When migration of the C interstitial in hafnon (hafnium orthosilicate) (path: the lowest for long-range travel along one line, charge +4) is calculated with DFT (PBEsol) (remark: not checked against measurements), the activation energy for migration is 1.91 eV.
We ran r2SCAN meta-GGA on Ru impurity in the Σ5 (001) twist GB of fcc Ir (substituted for Ir where the boundary is most open, one solute atom per 0.74 nm² of grain boundary) (remark: this method missed its lab check) and found that its segregation energy ΔE_seg from a bulk Ir substitutional site (negative if bound) is 0.20 eV.
We ran G0W0@ωB97X-D3(BJ)//ωB97X-D3(BJ) on gaseous SnMe3I (name: iodotrimethyltin) and found that its electron binding energy of occupied level 1, numbered downward from the highest with degenerate levels taken together is 9.3 eV.
When Si(OH)3-N(SiH3)2 + H2O2 (O-O intact) in aqueous solution, Si-N bond cleavage (silicon nitride cluster model) (microsolvated by 3 extra waters, 1 mol/L etchant, associative route) is calculated with r²SCAN-D4/SMD//B3LYP-D4 (remark: this method missed its lab check; in ωB97M-V/SMD it lies below a neighboring minimum, so is no barrier from that side), the free energy of TS1 (Si–O formation with H transfer) relative to the isolated reactants at 25 °C is 62.0 kJ mol⁻¹.
We ran binary-encounter-Bethe (BEB) theory on G0W0 levels//ωB97X-D3(BJ) on gaseous Ti(iPr)Cl3 (name: trichloro(isopropyl)titanium) (remark: not checked against measurements) and found that its 70 eV total electron ionisation (EI) cross-section is 22.4 Å², its 100 eV total electron ionisation (EI) cross-section is 21.7 Å², its 200 eV total electron ionisation (EI) cross-section is 17.0 Å², its 500 eV total electron ionisation (EI) cross-section is 9.84 Å² and its 1000 eV total electron ionisation (EI) cross-section is 5.94 Å².
We ran r²SCAN+rVV10 on a top La atom (originally bonded to 9 F) carrying 1 tfac (the surface has 1 F fewer; tfac = trifluoroacetylacetonate) on (0001) LaF3 (1.33 nm² supercell) and found that its atomic charge of La from Bader analysis is 2.39 e, its total ligand charge by Bader partitioning is -0.78 e, its displacement of the La atom away from the surface is 0.08 Å, its minimum La-surface bond length is 2.42 Å and its CN of La to the surface (remaining bonds, excluding ligands) is 8.
We ran PBE0-D3(BJ)/SMD//B3LYP-D4 on water attack on the Si-O bond of Si(CH2CH2CF3)(OH)2-OSiH3 that cleaves it with H3PO4 assistance, in aqueous solution (cluster model of a low-k dielectric or silane monolayer) (microsolvated by 3 extra waters, 1 mol/L etchant, associative route) (remark: this method missed its lab check; in ωB97M-V/SMD it lies below a neighboring minimum, so is no barrier from that side) and found that its ΔG of TS1 for Si-O bond formation at 25 °C with respect to the separate reactants is 79.3 kJ mol⁻¹ and its Gibbs free energy of the second transition state (H transfer) relative to the separated reactants at 25 °C is 85.0 kJ mol⁻¹.
When an O atom (neighbours Ga at 1.85 Å (which has 4 O), Zn at 1.86 Å (4 O), In at 2.06 Å (5 O); 2.32 Å from the defect) at an O vacancy (charge +2; the missing O was bonded to 1 In, 2 Ga and 1 Zn; nearest metals In at 2.3 Å, Zn at 2.4 Å, Ga at 2.6 Å, Ga at 2.7 Å and Ga at 3.1 Å) in In-Ga-Zn oxide (amorphous, 3:2:1 metal atomic ratio) (1 eV smearing, energy calibration from the experimental ZnO peak position) is calculated with LAK with a full core hole on r²SCAN geometries (remark: not checked against measurements; a learned potential made the glass), the O K-edge absorption cross section at the 1st of 2 peaks is 0.96 Mb and the oxygen K-edge photoabsorption cross section at peak 2 of 2 is 0.95 Mb.
When the reaction O-SiH3* + MeNH2 → O-SiH2(NHMe)* + H2 (co-reactant's ligand exchange; following O-H* + SiH3(NiPr2) → O-SiH3* + HNiPr2; the grafted Si is bonded to one O of the surface) on (101) surface of α-cristobalite SiO2 with 4.9 Q³ silanols per nm² (cell area 1.63 nm²) is calculated with rev-vdW-DF2//r²SCAN+rVV10 (remark: r2SCAN+rVV10 missed its lab check on barriers; a higher saddle may lie on the way), the ΔE‡ relative to the adsorbed reactants is 1.26 eV, the E(TS) − E(separated reactants) is 0.37 eV and the E_a,rev (from adsorbed products) is 1.26 eV.
When dissociation of adsorbed CH3CH2CH3 into CH3CHCH3* and H* on Al-terminated NiAl(100) is calculated with harmonic transition-state theory on RPBE//rev-vdW-DF2, the log10 of the reverse rate coefficient in s⁻¹ per surface site at 300 °C, for unit coverages of the reacting species is 0.7 and the log10 of the reactive sticking coefficient at 300 °C is -13.7.
When a substrate-free HfO2 film 6 cation layers thick, cut parallel to the (100) plane of the antipolar Pbca crystal (orientation given for a 10.0 × 5.2 × 5.0 Å bulk cell, each surface carrying 1 adsorbed HCl per 26 Å²) is calculated with r²SCAN+rVV10 (remark: not checked against measurements; the bare film is only metastable), the average adsorption energy E_ads per HCl molecule, referenced to the clean slab (negative if favourable) is -2.254 eV.
We ran r²SCAN+rVV10//rev-vdW-DF2 on H2* + Cl* → HCl* + H* on CoSi(100) (Co/Si termination, precovered with 8.5 Cl per nm²) (supercell area of 1.17 nm²) (remark: not checked against measurements; the surface itself rearranges; the layer rearranges into a higher form than its reference, and a lower one may exist; the slab's lower magnetic state isn't used) and found that its reaction energy for separately adsorbed reactants and products is -0.51 eV.